## W2S3Se (Cm), at 2 GPa
GFN1-xTB (tight binding) results
remark: doubtful
me*: 0.63 mₑ

## ZrSnSi2O8 (Immm), -4.5% biaxial strain in the (001) plane, other dimensions held
PBEsol results
me*: 1.02 mₑ

## SiZr2TiO8 (No. 25)
LDA results
remark: doubtful
me*: 1.87 mₑ

## HfGeO4 (I-4m2)
PBE results
me*: 0.51 mₑ

## β-P4S5, +3.6% [100]/[010] shear strain
r2SCAN+D3(BJ) results
remark: doubtful
me*: 0.85 mₑ

## WMoTe4, sheet, isotropic in-plane strain of -1.2%
PBE results
me*: 0.48 mₑ

## anduoite (RuAs2), under uniaxial strain of -1.5% in the [010] direction
r2SCAN results
me*: 0.74 mₑ

## SnSi5C6 (P3m1)
PBE results
me*: 0.45 mₑ